Computed values

We ran r2SCAN-D4//ωB97X-D3(BJ) on the reaction of Ta(CH$_3$)$_3$Cl$_2$ with HBr to form Ta(CH$_3$)$_3$BrCl and HCl in the gas phase (remark: the same calculation in ωB97M-V missed its lab check on activation energies) and found that its activation enthalpy at 298 K (from separated reactants, singlet path) is 38.2 kJ/mol.
We ran PW6B95-D3(BJ)//ωB97X-D3(BJ) (ωB97X-V for some structures) on the gas-phase ligand exchange Ru(acac)2(CO)2 + SiH2I2 → Ru(acac)I(CO)2 + SiH2IOC(CH3)(CHC(CH3)(O)) (acac: acetylacetonate) (remark: not checked against measurements) and found that its activation enthalpy at 298 K (from separated reactants, singlet path) is 49.1 kJ/mol.
We ran PBE0-D3(BJ)//ωB97X-D3(BJ) on the reaction of SnCl$_3$I with HI to form SnCl$_2$I$_2$ and HCl in the gas phase (remark: the same calculation in ωB97M-V missed its lab check on activation energies) and found that its activation enthalpy at 298 K (from separated reactants, singlet path) is 53.7 kJ/mol.
We ran r2SCAN-D4//ωB97X-D3(BJ) on the gas-phase oxidative addition Ru(CH3)Cp(CO) + CH3OH → RuH(CH3O)(CH3)Cp(CO) (remark: the same calculation in ωB97M-V missed its lab check on activation energies) and found that its activation enthalpy at 298 K (from separated reactants, singlet path) is -0.8 kJ/mol.
When the reaction of SiHI$_2$N(CH$_3$)$_2$ with HI to form SiI$_3$N(CH$_3$)$_2$ and H$_2$ in the gas phase is calculated with ωB97M-V//ωB97X-D3(BJ) (remark: this method missed its lab check on activation energies), the activation enthalpy at 298 K (from separated reactants, singlet path) is 148.9 kJ/mol.
When the gas-phase protolysis Pt(MeCp)(CH3)3 + (CH3)2NNH2 → Pt(CH3N(CH3)NH)(MeCp)(CH3)2 + CH4 is calculated with PBE0-D3(BJ)//ωB97X-D3(BJ) (remark: the same calculation in ωB97M-V missed its lab check on activation energies), the activation enthalpy at 298 K (from separated reactants, singlet path) is 177.0 kJ/mol.
When the reaction of Sn(CH$_3$)(OH)$_3$ with H$_2$O to form Sn(OH)$_4$ and CH$_4$ in the gas phase is calculated with ωB97M-V//ωB97X-D3(BJ) (remark: this method missed its lab check on activation energies), the activation enthalpy at 298 K (from separated reactants, singlet path) is 126.8 kJ/mol.
When the gas-phase protolysis Ta(NH2)2Cl3 + NH3 → Ta(NH2)3Cl2 + HCl is calculated with PW6B95-D3(BJ)//ωB97X-D3(BJ) (remark: the same calculation in ωB97M-V missed its lab check on activation energies; the saddle lies below the separated products), the activation enthalpy at 298 K (from separated reactants, singlet path) is 39.0 kJ/mol.
When the gas-phase protolysis Ni(CH2CHCH2)Cp + HN(CH3)2 → Ni(N(CH3)2)Cp + CH3CHCH2 is calculated with PBE0-D3(BJ)//ωB97X-D3(BJ) (remark: the same calculation in ωB97M-V missed its lab check on activation energies), the activation enthalpy at 298 K (from separated reactants, singlet path) is 59.7 kJ/mol.
When the gas-phase formation of TaH$_3$Br$_2$ and SiH$_3$Br from TaH$_2$Br$_3$ and SiH$_4$ via ligand exchange is calculated with PBE0-D3(BJ)//ωB97X-D3(BJ) (remark: not checked against measurements; the saddle lies below the separated products), the activation enthalpy at 298 K (from separated reactants, singlet path) is 69.3 kJ/mol.
When the gas-phase oxidative addition Ir(MeCp) + H2S → IrH(MeCp)(SH) is calculated with r2SCAN-D4//ωB97X-D3(BJ) (remark: the same calculation in ωB97M-V missed its lab check on activation energies; strong spin-orbit coupling is left out), the activation enthalpy at 298 K (from separated reactants, triplet path) is -152.8 kJ/mol.
When the gas-phase ligand exchange Ru(CH2CHCH2)2(cod) + SiH2Cl2 → Ru(CH2CHCH2)(cod)Cl + SiH2ClCH2CHCH2 (cod: 1,5-cyclooctadiene) is calculated with r2SCAN-D4//ωB97X-D3(BJ) (remark: not checked against measurements; part of the path wasn't followed, so the barrier may be higher), the activation enthalpy at 298 K (from separated reactants, singlet path) is 129.5 kJ/mol.